Simulation summary

Crystal  Space group  System  Theory  Result
manganese metavanadate  C2/c  at T = 600 K  r2SCAN+U  median free path (heat carriers) 1.5 nm; median speed (heat carriers) 2.5 km/s; median lifetime (heat carriers) 0.66 ps
Ba₂ZnSbN  P2₁/m  -  r2SCAN+rVV10  vibrational free energy (50 K) 27 meV/atom; vibrational free energy (100 K) 21 meV/atom; vibrational free energy (200 K) -3 meV/atom; vibrational free energy (298 K) -39 meV/atom; vibrational free energy (600 K) -192 meV/atom; vibrational free energy (1000 K) -453 meV/atom
Tl₄Ce₃YS₈  R3̄m  at T = 300 K  r2SCAN+rVV10  frequency below which heat is carried (50%) 47 cm-1; frequency below which heat is carried (90%) 142 cm-1
MgHgS2  P3m1  -  HSE06+SOC  undoped Seebeck coefficient (900 K) -659 μV/K